Calculated properties

compound	space group	case	theory	remark	result
tricarbonyl(2,3-dimethylbutadiene)ruthenium adsorbed on bare Co(0001)	-	non-dissociative adsorption, θ = 0.68 nm⁻²	rev-vdW-DF2	-	shortest bond from adsorbate Ru to surface Co 2.52 Å
ZrPdGe	Pnma	structure optimized with r2SCAN, axes chosen so that c > a > b	LAK + Boltzmann transport with a constant mean free path	the same calculation in r2SCAN missed its lab check; its Fermi surface is small, so slight doping could change this greatly	apparent carrier density from the size of the mean Hall coefficient at 295 K 0.214 ×10²² cm⁻³; Hall mobility at 295 K per nm of mean free path 1.57 cm²/(V s)